- YAlSi(111) surface [#63]: r²SCAN work function 4.2 eV
- Hf5CN4 [#166]: r²SCAN bulk modulus 273 GPa
- MgZr2Be2 [#127]: r²SCAN volume 17 Å³/atom
- L10 iron palladium(101) surface, slab: large: RPBE adsorption energy of O by RPBE -0.054 eV
- Ca2V2O7 [P-1]: r²SCAN volume 13 Å³/atom
- Mg2CdTe3 [#9]: r2SCAN+rVV10 volume 34 Å³/atom
- CuAl2-type iron distannide: r²SCAN largest atomic moment 2.51 μB, magnetisation 0.00 T, size of the spin polarisation at Fermi level 0.00 %, lead of parallel spins over the best other order -63 meV per magnetic atom; vs experimental value: ordered moment 1.6 μB (tetragonal, for Fe, neutron diffraction)
- AuO [#12], H at an interstitial site: r2SCAN+rVV10, against HSE06's band edges defect's deepest level, from the nearer band edge 0.14 eV, defect's donor level, below the conduction-band bottom 0.59 eV, formation energy of interstitial H⁺ at the valence-band top 0.71 eV
- RbCuTe2 [P4/nmm], (112) surface: r2SCAN+rVV10 surface energy 0.4 J/m2
- Ni8Rh15TiO32 [#8]: r2SCAN+U shear modulus 41 GPa, Young's modulus 114 GPa
- Li4NpO5 [#87]: r2SCAN+U energy to give off O2 4.80 eV per molecule, mass that the first step gives off as O2 1.5 %
- cotunnite-type barium chloride: derived from HSE06, and from the study of self-trapping (r2SCAN, with the carrier's self-interaction removed), with any spin-orbit correction calculated band gap, with any spin-orbit shift, less the depth of the self-trapped hole's level 3.34 eV